{"formula": "Ge1 N2 Yb1", "sg": "I-42d", "xc": "r²SCAN+rVV10", "modulus of rigidity [GPa]": 36, "Young's modulus [GPa]": 98}
{"formula": "Mg2Pd3Ti2O12", "sg": "P2/m", "xc": "r²SCAN+U", "modulus of rigidity [GPa]": 39, "Young's modulus [GPa]": 99}
{"formula": "Co2 Ga1 Ti1", "sg": "I4/mmm", "xc": "r2SCAN", "modulus of rigidity [GPa]": 109, "Young's modulus [GPa]": 271}
{"formula": "Co3 I1 La4 O14", "sg": "P1", "xc": "r²SCAN+U", "modulus of rigidity [GPa]": 63, "Young's modulus [GPa]": 162}
{"formula": "Ca2 O6 Ti1 V1", "sg": "P2_1/c", "xc": "r²SCAN+U", "modulus of rigidity [GPa]": 105, "Young's modulus [GPa]": 264}
{"formula": "CrO2", "sg": "Pbcn", "xc": "r²SCAN+U", "modulus of rigidity [GPa]": 123, "Young's modulus [GPa]": 314}
{"formula": "CoNi5Ga3GeAs2", "sg": "Pmn21", "xc": "r2SCAN", "modulus of rigidity [GPa]": 64.4, "Young's modulus [GPa]": 168}
{"formula": "O3 Si1 Zn1", "sg": "I-4m2", "xc": "r2SCAN", "modulus of rigidity [GPa]": 17, "Young's modulus [GPa]": 48}
{"formula": "CuFe2O4", "sg": "Imma", "xc": "r²SCAN+U", "modulus of rigidity [GPa]": 64, "Young's modulus [GPa]": 170, "measured": "CuFe2O4 (phase not stated): Young's modulus = 150 GPa (298 K, approximate)"}
{"formula": "Ta1 W7", "sg": "P4/mmm", "xc": "r2SCAN", "modulus of rigidity [GPa]": 146, "Young's modulus [GPa]": 377}
{"formula": "Ca2 S4 Sc1", "sg": "Cmmm", "xc": "r2SCAN", "modulus of rigidity [GPa]": 21, "Young's modulus [GPa]": 55}
{"formula": "epsilon-Fe5Al8", "xc": "r2SCAN", "modulus of rigidity [GPa]": 55, "Young's modulus [GPa]": 144}
{"formula": "MgTcO3", "sg": "R3c", "xc": "r2SCAN", "modulus of rigidity [GPa]": 100, "Young's modulus [GPa]": 258}
{"formula": "Cr1 Cu5 Fe1 O13 Sc5", "sg": "P3m1", "xc": "r²SCAN+U", "modulus of rigidity [GPa]": 50, "Young's modulus [GPa]": 136}
{"formula": "Al1 Ga1 Hf2 Mn6 Nb2", "sg": "R3m", "xc": "r2SCAN", "modulus of rigidity [GPa]": 97, "Young's modulus [GPa]": 222}
{"formula": "Ga1 Ge2 Mn6 Nb3", "sg": "Immm", "xc": "r2SCAN", "modulus of rigidity [GPa]": 42, "Young's modulus [GPa]": 113}
{"formula": "Al1 Mn2 Nb1", "sg": "Fm-3m", "xc": "r2SCAN", "modulus of rigidity [GPa]": 64, "Young's modulus [GPa]": 158}
{"formula": "Cr1 Fe1 O4", "sg": "I4_1md", "xc": "r²SCAN+U", "modulus of rigidity [GPa]": 94, "Young's modulus [GPa]": 248}
{"formula": "Cr1 Mn2 O6 W1", "sg": "P1", "xc": "r²SCAN+U", "modulus of rigidity [GPa]": 58, "Young's modulus [GPa]": 155}
{"formula": "Hg2 S4 Sn1", "sg": "P-42m", "xc": "r²SCAN+rVV10", "modulus of rigidity [GPa]": 14, "Young's modulus [GPa]": 37}
{"formula": "Ge3 Zr5", "sg": "I4/mcm", "xc": "r2SCAN", "modulus of rigidity [GPa]": 76, "Young's modulus [GPa]": 190}
{"formula": "Al2 Mg1 O6 Si1", "sg": "R-3", "xc": "r2SCAN", "modulus of rigidity [GPa]": 133, "Young's modulus [GPa]": 334}
{"formula": "Ag1 Fe2 Li1 S4", "sg": "Pc", "xc": "r2SCAN", "modulus of rigidity [GPa]": 17, "Young's modulus [GPa]": 45}
{"formula": "L21 Co2CrGe", "xc": "r²SCAN+rVV10", "modulus of rigidity [GPa]": 102, "Young's modulus [GPa]": 266}
{"formula": "Cu2 Hf17 Pd6", "sg": "I4/mmm", "xc": "PBEsol", "modulus of rigidity [GPa]": 57, "Young's modulus [GPa]": 151}
{"formula": "Bi2 S4 Sn3 Te2", "sg": "R-3m", "xc": "r²SCAN+rVV10", "modulus of rigidity [GPa]": 23, "Young's modulus [GPa]": 57}
{"formula": "Ni2Pd6B", "sg": "Pmmm", "xc": "r2SCAN", "modulus of rigidity [GPa]": 51, "Young's modulus [GPa]": 140}
{"formula": "Ge1 Te1 Th2", "sg": "R-3m", "xc": "r²SCAN+rVV10", "modulus of rigidity [GPa]": 39, "Young's modulus [GPa]": 101}
{"formula": "TiWO4", "sg": "C2/m", "xc": "r2SCAN", "modulus of rigidity [GPa]": 109, "Young's modulus [GPa]": 284}
{"formula": "Co3 S4 Zn1", "sg": "Pmn2_1", "xc": "r2SCAN", "modulus of rigidity [GPa]": 33, "Young's modulus [GPa]": 87}
{"formula": "Co1 F4 Li1", "sg": "I4_1md", "xc": "r²SCAN+U", "modulus of rigidity [GPa]": 18, "Young's modulus [GPa]": 51}
{"formula": "Ga4 Mn1 Pd1", "sg": "I4/mmm", "xc": "r2SCAN", "modulus of rigidity [GPa]": 49, "Young's modulus [GPa]": 124}